First-principles data

crystal  space group  functional  elastic modulus C11 [GPa]  elastic modulus C12 [GPa]  elastic modulus C44 [GPa]
AuInPtSn  F-43m  MACE-MPA-0 (machine-learned potential)  98.07  82.33  -5.39